formula  symmetry  case  theory  calculated energy band gap [eV]  expt.
Ru4Al3Sn  Pmmm, No. 47  lattice parameters set to Ru4Al3Ge values  SCAN+rVV10  0.0  -
full-Heusler MnCo2Sn  -  +1.5% axial strain in the [110] direction  HSE06  0.0  -
La2InSi  Fm-3m  -  LDA  0.0  -
SrCaIn4O8  F-43m, No. 216  -  r2SCAN0  4.5  -
MgCdSeS  I41md, No. 109  -  HSE06  1.4  -
Sb4SeTe5  C2/m, No. 12  -  r2SCAN+SOC  0.0  -
MgInZr8Cu2  I4/mmm, No. 139  -  r2SCAN  0.0  -
BaSrHf2O6  R3, No. 146  -  DD-RSH-CAM  7.6  -
Ta3NbMo2  P4/mmm, No. 123  -  r2SCAN+rVV10  0.0  -
MgSe  R3m, No. 160  +1% axial strain in the [1-100] direction  HISS  4.1  unstrained MgSe (zinc blende, F-43m): band gap = 4.05 eV (300 K)
CoSnCl5F  P1  at 0.5 GPa  HSE06  3.5  -
RbAgTe  P63/mmc, No. 194  -  PBEsol  0.4  -
Sr5Se4Te  Immm  -  DD-r2SCANH  3.5  -
Bi2Te3  R-3c, No. 167  -  r2SCAN  0.6  Bi2Te3 (tellurobismuthite, R-3m): band gap = 0.15 eV
Sr2NaO2Br  R-3m, No. 166  -  M08-HX  5.2  -
SiS2  Pna21  +0.75% biaxial strain in the (001) plane  HISS  4.8  -